Simulation summary

* Al1 Sc1 (Pm3̄m), freestanding 4.06 nm (110) film, 17-layer slab: RPBE on rescaled r2SCAN geometries density of states at the Fermi level 0.461 states/(eV atom)
* triniobium aluminide (Pm3̄n), isolated [110] nanowire with a diameter of 0.46 nm, made, 7 atoms/cell, cell formula Al₂Nb₅: RPBE on rescaled r2SCAN geometries density of states at the Fermi level 0.824 states/(eV atom)
* amorphous Ru35Ti65, melt-quenched: r2SCAN on PBEsol geometries (remark: one sample is partly crystalline; a learned potential made the glass) density of states at the Fermi level 0.95 states/(eV atom)
* copper dialuminide (I4/mcm), Ta randomly substituted for Al, 6.2 defects per 100 lattice sites, i.e. 9% of the Al sublattice: r2SCAN on PBEsol geometries density of states at the Fermi level 0.35 states/(eV atom)
* copper (Fm3̄m), Mo randomly substituted for Cu, 2.9 defects per 100 lattice sites, initialized ferromagnetically: PBEsol (remark: relaxed without spin) density of states at the Fermi level 0.36 states/(eV atom)
* platinum dialuminide (Fm3̄m), freestanding 0.49 nm (100) film, 3 atomic planes thick, aluminum outermost on each side: PBEsol on rescaled r2SCAN geometries density of states at the Fermi level 0.323 states/(eV atom)
* platinum silicide (Pnma), isolated [001] nanowire with a diameter of 0.95 nm, made, 28 atoms/cell, cell formula Pt₁₄Si₁₄: r2SCAN (remark: partly reconstructed from the ideal cut) density of states at the Fermi level (broadened, with the Fermi level inside its gap) 0.305 states/(eV atom)
* molybdenum (Im3̄m), Nb randomly substituted for Mo, 25.0 defects per 100 lattice sites: LDA on PBEsol geometries density of states at the Fermi level 0.52 states/(eV atom)
* Ta2N (P-3m1), free-standing 1.17 nm thick (01-11) film, 15 atomic layers, both faces Ta-terminated and cut 0.18 Å above the next N layer: RPBE on rescaled r2SCAN geometries density of states at the Fermi level 0.621 states/(eV atom)
* iridium monosilicide (Pnma), isolated [001] nanowire with a diameter of 0.86 nm, made, 26 atoms/cell, cell formula Ir₁₃Si₁₃: PBEsol on rescaled r2SCAN geometries density of states at the Fermi level 0.477 states/(eV atom)
* ruthenium aluminide (Pm3̄m), Ru randomly substituted for Al, starting from ferromagnetic order, with defects on 12% of aluminum positions, or 6.1 out of 100 sites in the crystal: LDA on PBEsol geometries density of states at the Fermi level 0.80 states/(eV atom)
* titanium nitride (Fm3̄m), isolated [111] nanowire with a diameter of 1.26 nm, made, 96 atoms/cell, cell formula Ti₄₈N₄₈: PBEsol on rescaled r2SCAN geometries density of states at the Fermi level 0.465 states/(eV atom)
* zirconium nitride (Fm3̄m), freestanding 2.98 nm (100) film, 13-layer slab: RPBE on rescaled r2SCAN geometries density of states at the Fermi level 0.335 states/(eV atom)
* Al1 Zr3 (Pm3̄m), Al randomly substituted for Zr, 5.8 defects per 100 lattice sites, i.e. 8% of the Zr sublattice: LDA on PBEsol geometries density of states at the Fermi level 0.75 states/(eV atom)
* ruthenium (P6₃/mmc), Sn randomly substituted for Ru, 12.0 defects per 100 lattice sites: r2SCAN on PBEsol geometries density of states at the Fermi level 0.83 states/(eV atom)
* Al3 Pd2 (P3̄m1), freestanding 0.21 nm (112̄0) film, 1-atom-thick layer: r2SCAN density of states at the Fermi level 0.621 states/(eV atom)
* NiSi (Pnma), randomly placed Zn atoms on Si sites, 6.2 per 100 lattice sites, or 12% of the Si sites: r2SCAN on PBEsol geometries (remark: a cell changed shape, which a film might not allow) density of states at the Fermi level 0.24 states/(eV atom)
* rhenium (P6₃/mmc), freestanding 4.02 nm (0001) film, 18-layer slab: PBEsol + non-self-consistent spin-orbit coupling on rescaled r2SCAN geometries (remark: a lower magnetic state may have been missed) density of states at the Fermi level 0.625 states/(eV atom)
* Ru2 Si1 (Pnma), freestanding 0.2 nm (010) film, 1-atom-thick layer: RPBE on rescaled r2SCAN geometries density of states at the Fermi level 1.08 states/(eV atom)
* cobalt aluminide (Pm3̄m), Al lattice sites left vacant at random, starting from ferromagnetic order, with defects on 24% of aluminum positions, or 11.8 out of 100 sites in the crystal: LDA on PBEsol geometries (remark: not fully relaxed) density of states at the Fermi level 0.79 states/(eV atom)
* titanium disilicide (Fddd), In randomly substituted for Si, 11.9 defects per 100 lattice sites, i.e. 18% of the Si sublattice: PBEsol density of states at the Fermi level 0.51 states/(eV atom)
* nickel monoaluminide (Pm3̄m), Pd randomly substituted for Ni, 6.1 defects per 100 lattice sites, i.e. 12% of the Ni sublattice: LDA on PBEsol geometries density of states at the Fermi level 0.38 states/(eV atom)
* tantalum (Im3̄m), Sn randomly substituted for Ta, 12.0 defects per 100 lattice sites: r2SCAN on PBEsol geometries density of states at the Fermi level 0.90 states/(eV atom)
* TiAl (P4/mmm), free-standing 1.27 nm thick (110) film, indices of the four-atom cell, 9 atomic layers, both faces Al-terminated: r2SCAN (remark: a lower magnetic state may have been missed) density of states at the Fermi level 0.744 states/(eV atom)